Calculated properties

r2SCAN+rVV10 run on one Na atom on free-standing pristine monolayer 1H-WSe2, at 6% biaxial tension, where it lands finished: Bader effective charge of Na, positive for electron loss = 0.90 e, minimum Na–Se separation = 2.88 Å